When Cu2SiTe3 (Cmc21) is calculated with HSE06 with independent particles, at long wavelengths, the long-wavelength birefringence in the independent-particle approximation with HSE06 bands is 0.122 and the zero-frequency refractive index n(0) from HSE06 bands in the IPA is 3.11.